DFT results

HSE06 predicts that a neutral Te-on-S antisite (site 2 of 4) in In3GaS4Te2 (space group Cm) (30-atom cell) has an electronic DOS in a window of about ±0.4 eV centered on the Fermi energy of 0.026 states/eV per atom.